Simulation summary

HfTi2N4 (space group Cmcm), (0 1 1) facet by r2SCAN -> surface energy 1.95 J/m2
Ca3MgO (space group Pm-3m) by r2SCAN+rVV10 -> shear modulus 27 GPa, Young's modulus 68 GPa